{"compound": "2×1 reconstruction of Si(100) saturated with one H per dimer atom, compared against amorphous SiO2 carrying 4.1 OH per nm²", "system": "initial uptake of bis(2,4-dimethylpentadienyl)ruthenium with no inhibitor, 10 Pa precursor partial pressure", "method": "transition-state theory on HSE06-D3(BJ)//r2SCAN+rVV10 (no better than guessing on published processes)", "remark": "r2SCAN+rVV10 missed its lab check on sticking probabilities; first steps on ideal surfaces, not a film's selectivity; one patch of a glass that a learned potential made; the limits are for a further step that takes 1 s or no time; the slab has a lower form; this approach missed its lab check on selectivity; uptake on H-terminated Si may be too low; uptake on SiO2 is rough", "lower-limit uptake-rate ratio of hydrogen-passivated silicon to SiO2 at 150 °C (log10 scale)": -17.8, "high end of the range of log10(rate of uptake on Si with H termination / rate on SiO2) at 150 °C": -8.8}